Calculated properties

Q: What does PBEsol give for the band of the symmetric Ru-C stretch of CH3 bonded to three Ru (one mode per cell) at the reacting site after the step InMe3 → InMe2* + Me* on pristine Ru(0001) slab (computational cell 1.0 nm² in area) (remark: such values missed their lab check in r2SCAN+rVV10; the product may have lower forms)?
A: The harmonic wavenumber is 415 cm-1.

Q: What does PBEsol give for the band of the bend of OH bonded to two Hf (mixed with the Si-O stretch of O bonded to Hf and Si; the higher in wavenumber of 2 such; one mode per cell) at the reacting site after the step O-H* + SiMe3Cl → O-SiMe3* + HCl on hydroxylated (-111) surface of monoclinic HfO2 with 2.3 terminal OH/nm² and 2.3 bridging OH/nm² (computational cell 1.3 nm² in area) (remark: such values missed their lab check in r2SCAN+rVV10; the product may have lower forms)?
A: The harmonic wavenumber is 1008 cm-1.

Q: What does HSE06 give for C on S's site next to a vacancy of S in 2H-MoS2 in P63/mmc (2H polytype, at the measured lattice, charge -1, Cs but nearly C3v symmetry, local vibrational mode: the 2nd highest of 3)?
A: The harmonic wavenumber is 718 cm-1.

Q: What does r2SCAN+rVV10 give for the band of the symmetric N-H stretch of NH2 bonded to Mo and N (one mode per cell) at the reacting site after the step N2H4 → NHNH2* + H* (N2H4 dissociates at a bond to H) on Mo(110), with half a layer of O in threefold hollows (2×1) (1.1 nm² cell) (remark: such values missed their lab check in r2SCAN+rVV10; the product may have lower forms)?
A: The harmonic wavenumber is 3341 cm-1, the anharmonic wavenumber (Morse estimate) is 3173 cm-1 and the harmonic wavenumber with D in place of H is 2411 cm-1.

Task: estimate the PBEsol result for the band of the bend of OH bonded to two La (mixed with the bend of OH bonded to three La; the 3rd highest in wavenumber of 3 such; one mode per cell) at the reacting site before the step O-H* + MoO2Cl2 → O-MoO2Cl* + HCl on hydroxylated hexagonal La2O3(0001), with 10.0 OH per nm² (1.2 nm² cell) (remark: such values missed their lab check in r2SCAN+rVV10; one of several forms of this termination).
Answer: harmonic wavenumber 480 cm-1

Task: estimate the r2SCAN result for the boron-nitrogen pair (B_Ga–N_i) in gallium nitride (GaN) (charge 0, Cs symmetry, local vibrational mode: the 5th highest of 10) (remark: may lie within the host's longitudinal optical band).
Answer: harmonic wavenumber 754 cm-1, harmonic wavenumber (¹⁵N in place of ¹⁴N at the defect's N) 753 cm-1 and harmonic wavenumber (¹⁰B in place of ¹¹B at the defect's B) 760 cm-1

Task: estimate the rev-vdW-DF2 result for the band of the symmetric Sn-C stretch of CH3 bonded to Sn (one mode per cell) at the reacting site after the step O-SnMe3* + H2O → O-SnMe2(OH)* + CH4 (earlier: SnMe4 binds at O-H and loses Me as CH4) on a-InGaZnO4 surface at a coverage of 6.9 OH/nm² (computational cell 1.2 nm² in area) (remark: such values missed their lab check in r2SCAN+rVV10; one small patch, and a learned potential made the glass; the product may have lower forms).
Answer: harmonic wavenumber 490 cm-1

Q: What does rev-vdW-DF2 give for the band of the scissor of NH2 bonded to Hf (mixed with the scissor of NH2 bonded to Hf and Si; 2 modes per cell) at the reacting site after the step N-HfCl2(NH2)* + NH3 → N-HfCl(NH2)2* + HCl (earlier: HfCl4 binds at N-H and loses Cl as HCl, then NH3 replaces the grafted group's Cl with NH2, releasing HCl) on β-Si3N4(0001) with 6.0 NH2 and 6.0 NH per nm² (1.5 nm² cell) (remark: such values missed their lab check in r2SCAN+rVV10; the product may have lower forms)?
A: The harmonic wavenumber (intensity-weighted mean) is 1498 cm-1.

Q: What does rev-vdW-DF2 give for the band of the antisymmetric C-H stretch of CH2 bonded to C and Si (mixed with the C-H stretch of CH2 bonded to two C; one mode per cell) at the reacting site before the step O-H* + O-Si(nPr)Cl2* → (O)2Si(nPr)Cl* + HCl (earlier: Si(nPr)Cl3 binds at O-H and loses Cl as HCl) on a-SiO2 surface at a coverage of 4.1 OH/nm² (computational cell 1.5 nm² in area) (remark: such values missed their lab check in r2SCAN+rVV10; one small patch, and a learned potential made the glass)?
A: The harmonic wavenumber is 2956 cm-1.

Q: What does RPBE at r2SCAN's lattice give for the oxygen-oxygen pair (O_i–O_i) in cubic yttrium oxide in No. 206 (charge -2, C1 symmetry, local vibrational mode: the highest of 4, mainly a stretch of O-O) (remark: its lab check passed, but had no case like this)?
A: The harmonic wavenumber is 863 cm-1.

Q: What does rev-vdW-DF2 give for the band of the Si-O stretch of O bonded to Hf and Si (one mode per cell) at the reacting site after the step O-H* + Hf(NMe2)4 → O-Hf(NMe2)3* + HNMe2 on OH-functionalized 4H-SiC(0001) with one group per top-layer Si atom (computational cell 1.0 nm² in area) (remark: an idealized termination; the product may have lower forms)?
A: The harmonic wavenumber is 968 cm-1.

Task: estimate the rev-vdW-DF2 result for the band of the C-O stretch of CO bonded to three Rh (one mode per cell) at the reacting site after the step CoCp(CO)2 → Co(C5H5)(CO)* + CO* on pristine Rh(111) slab (computational cell 1.0 nm² in area) (remark: such values missed their lab check in r2SCAN+rVV10; the product may have lower forms).
Answer: harmonic wavenumber 1704 cm-1